Task: estimate the binary-encounter-Bethe (BEB) theory on Hartree-Fock orbitals with an ωB97M-V threshold result for gaseous CI3 (name: triiodomethyl radical) (remark: not checked against measurements).
Answer: peak total electron-impact ionization cross section 17.1 Å² and electron energy at the peak of the ionization cross section 56 eV

Task: estimate the binary-encounter-Bethe (BEB) theory on Hartree-Fock orbitals with an ωB97M-V threshold result for gaseous GaMe(NH2)2 (name: diamido(methyl)gallium) (remark: not checked against measurements).
Answer: peak total electron-impact ionization cross section 11.0 Å² and electron energy at the peak of the ionization cross section 78 eV

Q: What does binary-encounter-Bethe (BEB) theory on Hartree-Fock orbitals with an ωB97M-V threshold give for gaseous BFCl2 (name: dichlorofluoroborane) (remark: not checked against measurements)?
A: The peak total electron-impact ionization cross section is 8.05 Å² and the electron energy at the peak of the ionization cross section is 81 eV.

Q: What does binary-encounter-Bethe (BEB) theory on Hartree-Fock orbitals with an ωB97M-V threshold give for gaseous C6H5I (name: iodobenzene) (remark: not checked against measurements)?
A: The peak total electron-impact ionization cross section is 17.2 Å² and the electron energy at the peak of the ionization cross section is 68 eV.

Q: What does binary-encounter-Bethe (BEB) theory on Hartree-Fock orbitals with an ωB97M-V threshold give for gaseous SiCl3(OMe) (name: trichloro(methoxy)silane) (remark: not checked against measurements)?
A: The peak total electron-impact ionization cross section is 15.0 Å² and the electron energy at the peak of the ionization cross section is 77 eV.

Task: estimate the binary-encounter-Bethe (BEB) theory on Hartree-Fock orbitals with an ωB97M-V threshold result for gaseous InH2Me (name: dihydrido(methyl)indium) (remark: not checked against measurements).
Answer: peak total electron-impact ionization cross section 8.04 Å² and electron energy at the peak of the ionization cross section 72 eV

Q: What does binary-encounter-Bethe (BEB) theory on Hartree-Fock orbitals with an ωB97M-V threshold give for gaseous PH2(OH) (name: hydroxyphosphine) (remark: not checked against measurements)?
A: The peak total electron-impact ionization cross section is 5.80 Å² and the electron energy at the peak of the ionization cross section is 74 eV.

Q: What does binary-encounter-Bethe (BEB) theory on Hartree-Fock orbitals with an ωB97M-V threshold give for gaseous TaO2F (name: fluorodioxotantalum) (remark: not checked against measurements; Hartree-Fock's electronic state may differ from DFT's)?
A: The peak total electron-impact ionization cross section is 7.63 Å² and the electron energy at the peak of the ionization cross section is 98 eV.

Task: estimate the binary-encounter-Bethe (BEB) theory on Hartree-Fock orbitals with an ωB97M-V threshold result for gaseous Si(SH)2 (name: bis(sulfanyl)silicon) (remark: not checked against measurements).
Answer: peak total electron-impact ionization cross section 11.4 Å² and electron energy at the peak of the ionization cross section 58 eV

Task: estimate the binary-encounter-Bethe (BEB) theory on Hartree-Fock orbitals with an ωB97M-V threshold result for gaseous SiHF3 (name: trifluorosilane).
Answer: peak total electron-impact ionization cross section 5.21 Å²

Q: What does binary-encounter-Bethe (BEB) theory on Hartree-Fock orbitals with an ωB97M-V threshold give for gaseous HfF4(thf) (name: tetrafluoro(tetrahydrofuran)hafnium) (remark: not checked against measurements; Hartree-Fock's electronic state may differ from DFT's)?
A: The peak total electron-impact ionization cross section is 16.9 Å² and the electron energy at the peak of the ionization cross section is 101 eV.

Task: estimate the binary-encounter-Bethe (BEB) theory on Hartree-Fock orbitals with an ωB97M-V threshold result for gaseous Nb(OEt)5 (name: pentaethoxoniobium) (remark: not checked against measurements; Hartree-Fock's electronic state may differ from DFT's).
Answer: peak total electron-impact ionization cross section 38.1 Å² and electron energy at the peak of the ionization cross section 83 eV

Q: What does binary-encounter-Bethe (BEB) theory on Hartree-Fock orbitals with an ωB97M-V threshold give for gaseous OF (name: oxygen monofluoride)?
A: The peak total electron-impact ionization cross section is 2.43 Å².

Task: estimate the binary-encounter-Bethe (BEB) theory on Hartree-Fock orbitals with an ωB97M-V threshold result for gaseous SiH2FI (name: fluoroiodosilane) (remark: not checked against measurements).
Answer: peak total electron-impact ionization cross section 9.19 Å² and electron energy at the peak of the ionization cross section 65 eV

Task: estimate the binary-encounter-Bethe (BEB) theory on Hartree-Fock orbitals with an ωB97M-V threshold result for gaseous RuO2 (name: ruthenium dioxide) (remark: not checked against measurements; its ionization threshold is unsure; Hartree-Fock's electronic state may differ from DFT's).
Answer: peak total electron-impact ionization cross section 7.18 Å² and electron energy at the peak of the ionization cross section 94 eV

Q: What does binary-encounter-Bethe (BEB) theory on Hartree-Fock orbitals with an ωB97M-V threshold give for gaseous SbOCl (name: chlorooxoantimony) (remark: not checked against measurements)?
A: The peak total electron-impact ionization cross section is 8.46 Å² and the electron energy at the peak of the ionization cross section is 72 eV.

Task: estimate the binary-encounter-Bethe (BEB) theory on Hartree-Fock orbitals with an ωB97M-V threshold result for gaseous Sn(dmamp)2 (name: bis(1-dimethylamino-2-methyl-2-propoxo)tin) (remark: not checked against measurements).
Answer: peak total electron-impact ionization cross section 42.0 Å² and electron energy at the peak of the ionization cross section 77 eV

Q: What does binary-encounter-Bethe (BEB) theory on Hartree-Fock orbitals with an ωB97M-V threshold give for gaseous ZnCl2(thf) (name: dichloro(tetrahydrofuran)zinc) (remark: not checked against measurements)?
A: The peak total electron-impact ionization cross section is 19.4 Å² and the electron energy at the peak of the ionization cross section is 79 eV.

Q: What does binary-encounter-Bethe (BEB) theory on Hartree-Fock orbitals with an ωB97M-V threshold give for gaseous CrCl4 (name: chromium tetrachloride) (remark: not checked against measurements; its ionization threshold is unsure; Hartree-Fock's electronic state may differ from DFT's)?
A: The peak total electron-impact ionization cross section is 15.2 Å² and the electron energy at the peak of the ionization cross section is 72 eV.

Q: What does binary-encounter-Bethe (BEB) theory on Hartree-Fock orbitals with an ωB97M-V threshold give for gaseous Li(Me-amd) (name: (N,N'-dimethylacetamidinato)lithium) (remark: not checked against measurements)?
A: The peak total electron-impact ionization cross section is 16.7 Å² and the electron energy at the peak of the ionization cross section is 73 eV.

Task: estimate the binary-encounter-Bethe (BEB) theory on Hartree-Fock orbitals with an ωB97M-V threshold result for gaseous SbEt3 (name: triethylantimony) (remark: not checked against measurements).
Answer: peak total electron-impact ionization cross section 21.5 Å² and electron energy at the peak of the ionization cross section 68 eV

Q: What does binary-encounter-Bethe (BEB) theory on Hartree-Fock orbitals with an ωB97M-V threshold give for gaseous ZnEt(OtBu) (name: (tert-butoxo)(ethyl)zinc) (remark: not checked against measurements)?
A: The peak total electron-impact ionization cross section is 20.1 Å² and the electron energy at the peak of the ionization cross section is 80 eV.

Q: What does binary-encounter-Bethe (BEB) theory on Hartree-Fock orbitals with an ωB97M-V threshold give for gaseous HfCl3(NiPr2) (name: trichloro(diisopropylamido)hafnium) (remark: not checked against measurements; Hartree-Fock's electronic state may differ from DFT's)?
A: The peak total electron-impact ionization cross section is 29.5 Å² and the electron energy at the peak of the ionization cross section is 76 eV.

Task: estimate the binary-encounter-Bethe (BEB) theory on Hartree-Fock orbitals with an ωB97M-V threshold result for gaseous PFCl (name: chlorofluorophosphorus) (remark: not checked against measurements).
Answer: peak total electron-impact ionization cross section 6.93 Å² and electron energy at the peak of the ionization cross section 77 eV

Q: What does binary-encounter-Bethe (BEB) theory on Hartree-Fock orbitals with an ωB97M-V threshold give for gaseous RhCp(N2) (name: (cyclopentadienyl)(dinitrogen)rhodium) (remark: not checked against measurements; Hartree-Fock's electronic state may differ from DFT's; a ground state's spin is unsure)?
A: The peak total electron-impact ionization cross section is 19.3 Å² and the electron energy at the peak of the ionization cross section is 77 eV.

Q: What does binary-encounter-Bethe (BEB) theory on Hartree-Fock orbitals with an ωB97M-V threshold give for gaseous Al(O)Me (name: methyloxoaluminium) (remark: not checked against measurements)?
A: The peak total electron-impact ionization cross section is 7.87 Å² and the electron energy at the peak of the ionization cross section is 72 eV.

Task: estimate the binary-encounter-Bethe (BEB) theory on Hartree-Fock orbitals with an ωB97M-V threshold result for gaseous SbF2 (name: antimony difluoride) (remark: not checked against measurements).
Answer: peak total electron-impact ionization cross section 5.52 Å² and electron energy at the peak of the ionization cross section 89 eV

Task: estimate the binary-encounter-Bethe (BEB) theory on Hartree-Fock orbitals with an ωB97M-V threshold result for gaseous IF2 (name: iodine difluoride) (remark: not checked against measurements).
Answer: peak total electron-impact ionization cross section 5.85 Å² and electron energy at the peak of the ionization cross section 94 eV

Task: estimate the binary-encounter-Bethe (BEB) theory on Hartree-Fock orbitals with an ωB97M-V threshold result for gaseous GaMe2(NC4H8) (name: dimethyl(pyrrolidino)gallium) (remark: not checked against measurements).
Answer: peak total electron-impact ionization cross section 21.2 Å² and electron energy at the peak of the ionization cross section 75 eV

Q: What does binary-encounter-Bethe (BEB) theory on Hartree-Fock orbitals with an ωB97M-V threshold give for gaseous Pt(MeCp) (name: (methylcyclopentadienyl)platinum) (remark: not checked against measurements; Hartree-Fock's electronic state may differ from DFT's)?
A: The peak total electron-impact ionization cross section is 21.0 Å² and the electron energy at the peak of the ionization cross section is 72 eV.

Task: estimate the binary-encounter-Bethe (BEB) theory on Hartree-Fock orbitals with an ωB97M-V threshold result for gaseous SiCl4(PMe3) (name: tetrachloro(trimethylphosphine)silicon) (remark: not checked against measurements).
Answer: peak total electron-impact ionization cross section 26.5 Å² and electron energy at the peak of the ionization cross section 71 eV

Q: What does binary-encounter-Bethe (BEB) theory on Hartree-Fock orbitals with an ωB97M-V threshold give for gaseous MoBr2(CO)2 (name: dibromodicarbonylmolybdenum) (remark: not checked against measurements; Hartree-Fock's electronic state may differ from DFT's)?
A: The peak total electron-impact ionization cross section is 16.8 Å² and the electron energy at the peak of the ionization cross section is 74 eV.